Computed values

H-covered Nb(110) at a coverage of 1.1 H atoms/nm², starting from the clean surface, removal of one surface atom as Nb(g), 0.92 nm² surface cell | r²SCAN+rVV10 (remark: not checked against measurements; an upper bound) | removal energy of the most easily removed site found, with surface species providing any ligands: 8.32 eV
sapphire (Al2O3), complex formed by Hf on the Al site and Hf on the Al site, charge -2, atom: Hf with 6 O at 2.02 to 2.27 Å, part of the defect | PBEsol ΔSCF on r²SCAN geometries (remark: such values missed their lab check, which had only other elements; the frozen core may make Hf's shifts 10 to 20% too large; less sure, as charge may have moved towards the hole) | Hf 4f core-level shift with respect to Hf_Al in the +1 charge state: -4.30 eV
α-Ga2O3 in R-3c, Al in an interstitial position, charge state +3, free-carrier scattering neglected, defect concentration 1 × 10²⁰ cm⁻³, T = 300 K, RTA | HSE06 (partly with r²SCAN force constants) + T-matrix and Boltzmann transport (remark: the same calculation in r2SCAN missed its lab check on dopants that give free carriers; the defect's scattering is probably a little low) | ν at 50% cumulative κL: 2.2 THz | phonon MFP at 50% thermal conductivity accumulation: 53 nm
a-InGaZnO (In:Ga:Zn = 1:1:4), O atom (bonded to 2 Ga and 2 Zn; 3.69 Å from the defect) at an O vacancy (charge 0; the missing O was bonded to 4 Zn; nearest metals Zn at 1.6 Å, Zn at 1.7 Å, Zn at 1.8 Å, Zn at 1.8 Å and Ga at 3.5 Å) | HSE06 on r²SCAN geometries (remark: such values missed their lab check; a learned potential made the glass) | ¹⁷O C_Q: 1.85 MHz
Pbca Hf0.5Zr0.5O2 doped with 6.25% La on the cation sublattice, with 1.56% charge-compensating plus 1.56% uncompensated vacancies on the O sublattice, stress-free, Hf15Zr15La2O62 SQS supercell, one configuration | DFT-r2SCAN (remark: not checked against measurements) | shortest pseudocubic lattice parameter: 5.047 Å | bpc (apc ≤ bpc ≤ cpc): 5.119 Å | largest pseudocubic lattice parameter: 5.276 Å
aqueous [Ti(H3SiO4)2(OH)3(H2O)]⁻, octahedral, singlet, ligand bound by 2 O, protonated at O ×6; ligand, in any protonation state: silicate | ωB97M-V/SMD//B3LYP-D4 with no outer waters | highest occupied MO energy: -10.498 eV | LUMO level (possibly a diffuse orbital): 0.516 eV | solvation energy from a continuum solvent model: -321.6 kJ/mol | total dipole moment (COM origin): 10.63 D
gas-phase silylation reaction WBr5 + SiHCl3 → W(SiCl3)Br4 + HBr | ωB97X-D3(BJ) | distance between the newly bonded W and Si atoms in the first product: 2.54 Å | Mayer bond order between the newly bonded W and Si atoms in the first product: 0.87 | Hirshfeld charge q(W) in the first product: 0.31 e | H-Br distance (new bond, second product): 1.42 Å | MBO of the newly formed H–Br bond in product 2: 0.99
an O vacancy holding one H in amorphous Sn-Zn oxide (Sn:Zn = 2:1), mean over sites | HISS (remark: a learned potential made the glass; not checked against measurements; in r2SCAN it would probably ionise first at some sites) | lowest saddle-point energy relative to the metal-bound H state for a single hop to a hydroxyl, q = +1: 1.27 eV
Si/Ti co-substituted Pca2₁ ZrO2 (Si on 3.12% of cation sites, Ti on 3.12% of cation sites), zero external stress, single Zr30SiTiO64 SQS cell, concerted ferroelectric switching via tetragonal geometry | r²SCAN+rVV10 (remark: not checked against measurements; the polar phase is strongly distorted) | transition-state energy for polarization switching, relative to the initial polar state: 20.2 meV per formula unit | total energy change on polarization reversal with the dopant configuration frozen: 10.0 meV per formula unit | Ps along c (ΔP/2): 40.1 μC/cm²
initially bare amorphous HfO2, with O replaced by 2 Cl at 5.0 per nm², recoil ejection of HfCl3 from the surface, HfCl3 kicked collectively along the outward normal, 1 Hf–O + 2 Hf–Cl bonds to the surface, Hf depth 1.94 Å below the top atom, cell area 1.19 nm², 0 K | r²SCAN molecular dynamics (remark: not checked against measurements; a learned potential made the glass) | outward translational energy of desorbed HfCl4 (estimated, 3.525 eV recoil): 1.11 eV | outward translational energy of desorbed HfCl4 (estimated, 5.875 eV recoil): 3.20 eV | outward translational energy of desorbed HfCl4 (estimated, 9.791 eV recoil): 6.37 eV
pristine (10-10) facet of β-phase Si3N4, C atom (bonded to 3 H and C; C-C 1.52 Å) of intact adsorbed ZnEt2, adsorbate coverage of 0.76 per nm² | r²SCAN ΔSCF on r²SCAN+rVV10 geometries (remark: its lab check passed, but had no case like this; at best metastable, as a reacted form is lower) | C 1s binding energy (referenced to the vacuum level of the adsorbate-free surface, calibrated to one measured line): 289.93 eV
monoclinic ZrO2 in P21/c, complex formed by Al on the Zr site and Cl on the O site, charge -1, spin 1/2, on the O site with 3 Zr at a mean 2.09 Å, about C1 symmetry, nucleus: Zr with 7 O at 2.05 to 2.31 Å, 5.65 Å from the atom with the most spin | r²SCAN on HSE06 geometries (remark: not checked against measurements) | ⁹¹Zr nuclear quadrupole coupling constant (NQCC): -25.5 MHz
In-Zn-O in the amorphous phase (In:Zn at. ratio 1:3), Zn atom (neighbours O at 1.92, 1.94 and 2.01 Å; H at 1.70 Å; nearest metal Zn at 2.70 Å; 1.7 Å from the defect) at an O vacancy holding one H (charge +1; as H on metal; the missing O was bonded to 2 In and 2 Zn; nearest metals Zn at 1.9 Å, Zn at 2.2 Å, In at 2.4 Å, In at 2.4 Å and Zn at 3.1 Å) | HSE06 ΔSCF on r²SCAN geometries (remark: not checked against measurements; a learned potential made the glass; without the cell's charged background, about 0.2 eV higher per unit of positive charge) | Zn 2p binding energy relative to the average for zinc in the defect-free film: 0.61 eV
α-cristobalite SiO2(101) with 4.9 F per nm², ligand transfer F* + Htfac → tfac* + HF (tfac = trifluoroacetylacetonate), which hands tfac to a top Si atom (originally bonded to 3 O and 1 F), 1.63 nm² cell | RPBE//r²SCAN+rVV10 (remark: not checked against measurements) | adsorption energy E_ads prior to reaction, with negative values for exothermic adsorption: 0.27 eV | energy of reaction from the isolated reactants to the adsorbed products, without desorption: 1.81 eV | E_rxn for the most stable form of the surface found, isolated reactants to isolated products: 1.37 eV
regular Si-O bond near the interface of monoclinic HfO2(001) on amorphous SiO2, 0.6 Å into the amorphous SiO2 from interface 1, total charge 0, reaction: Si-O + HF → Si-F + H-O | r²SCAN+rVV10 + transition-state theory with a kT/h prefactor (remark: one path at one site in one model; the bonds that change differ from those named; an end point may not be fully relaxed; not checked against measurements) | log10 of the ZPE-corrected forward rate constant in s⁻¹ at 125 °C: -6.9 | log10 of the ZPE-corrected forward rate constant in s⁻¹ at 400 °C: 1.4
substoichiometric antipolar Pbca ZrO2 missing 1.56% of its oxygen atoms, with the vacancies uncompensated, in-plane lattice fixed to that of the (001)-oriented polar phase under 0% biaxial strain, own lowest-energy orientation, Zr32O63 supercell | r²SCAN+rVV10 | mean net Bader charge of Zr: 2.65 e | mean net Bader charge of O: -1.35 e
O vacancy near the interface of an amorphous HfO2 layer on a WS2 monolayer, 3.2 Å into the amorphous HfO2 from interface 1, total charge 0, reaction: among the atoms of the O vacancy + H2, a step that breaks Hf-H and forms Hf-H | r²SCAN+rVV10 (remark: one path at one site in one model; a more direct path may be much lower; the start was held apart, and is no minimum; a doubtful saddle; no saddle lies above both ends; not checked against measurements) | forward activation energy: 0.00 eV
zinc-blende InP, complex formed by Be on the In site and a P vacancy, charge-state-specific ground-state geometry | DD-r²SCAN | relaxation volume in charge state 0: -28.8 Å³ | (dE_f/dε_∥)_min over orientations, (001) biaxial strain, tension positive, q = 0: 95 meV/% | (dE_f/dε_∥)_max over orientations, (001) biaxial strain, tension positive, q = 0: 158 meV/% | strain derivative of the defect formation energy for uniaxial stress along [110] (tensile strain positive), charge state 0, minimum over defect orientations: 19 meV/% | dE_f/dε for uniaxial stress ∥ [110] (ε > 0 in tension, q = 0, max. over orientations): 138 meV/%
amorphous-phase Y2O3, one triplet O2 molecule | r²SCAN+rVV10 (remark: not checked against measurements; a learned potential made the glass; the search can miss sites where the gas takes an electron or reacts; for the intact gas, which may also react with the glass; may be too low, as a cell with no path isn't counted; in some cells the gas reacts beyond the saddle, or the gas is partly an ion, which semilocal DFT favours, or some of the gas's spin passes to the glass, or a lower path may be missing, or counted from a lower form of the glass, or the top is approximate, as no saddle converged, or one of the path's saddles is unconfirmed, so the barrier may be too low, or the barrier is only a lower bound for its path) | median Ea for diffusion (highest transition state on the easiest route through the glass vs. the most stable site, n = 3 cells): 2.09 eV | migration energy Em including zero-point energy (highest point of the easiest path across the glass, relative to the most stable site, 3-cell median): 2.11 eV
the reaction Al(CH3)2BrCl* → Al(CH3)BrCl* + CH3* on Al-terminated D023-ZrAl3(110) | rev-vdW-DF2 | length of the breaking Al-C bond in the transition state: 2.72 Å | TS imaginary mode frequency with a frozen slab (absolute value): 95 1/cm | net Bader charge of the adsorbate at the transition state: -0.98 e | ZPE difference between transition state and initial state: -0.01 eV
interstitial hydrogen in amorphous indium tin zinc oxide (In:Sn:Zn = 1:1:1) | DFT-r2SCAN (remark: a learned potential made the glass; not checked against measurements) | σ_sites of the minimum single-hop proton hopping barrier to another O, q = +1: 0.26 eV
bilayer of CdI2-type ZnCl2 on HfS2 with parallel layers in AbC/BcA stacking, atomic planes listed from the bottom, A/B/C for anions, layers strained to share one in-plane unit cell | rev-vdW-DF2 with spin-orbit coupling (remark: not checked against measurements) | valence-band maximum (VBM) at Γ vs. vacuum above the slab: -6.334 eV | VBM weight on layer 1 from the bottom: 100 % | VBM weight on layer 2 from the bottom: 0.00 % | conduction band minimum at M relative to the top vacuum level: -5.327 eV | layer 1 contribution to the CBM (layers counted from the bottom): 100 % | layer 2 contribution to the CBM (layers counted from the bottom): 0.00 %
fcc Cu Σ3(111)[1-10] symmetrical tilt grain boundary with Ir solute, substituting for Cu on the boundary plane, one solute atom per 0.66 nm² | DFT-r2SCAN (remark: this method missed its lab check) | E_seg vs. substitutional solute in bulk Cu (E_seg < 0: segregation favored): 0.04 eV
solid Sc(C5HMe4)3 (C5HMe4 has SMILES Cc1c(C)c(C)[cH-]c1C), hypothetical molecular crystal, R-3, primitive cell containing 2 f.u., structure prototype: the Lu analog | rev-vdW-DF2 (remark: this method missed its lab check on differences between like compounds; melting and decomposition are ignored; this method overstates metal-organics' vapor pressures, on average over tenfold; this functional's sublimation energies depend on the pseudopotentials) | log₁₀[p_vap(25 °C)/Pa]: -8.1 | log₁₀[p_vap(175 °C)/Pa]: 0.4 | log₁₀[p_vap(225 °C)/Pa]: 2.1 | log₁₀[p_vap(275 °C)/Pa]: 3.4 | sublimation temperature at 1 Torr vapor pressure: 500 K